Calculated properties

1. ordered Sc0.25In0.5Al0.25N (Fmmm, orthorhombic): r2SCAN+D3(BJ)-ATM (remark: doubtful) direction-averaged hole mass mh (harmonic mean) 0.679 mₑ
2. BaPbZr2O6 (Amm2, orthorhombic), under 12 GPa pressure: r²SCAN (remark: doubtful) direction-averaged hole mass mh (harmonic mean) 1.601 mₑ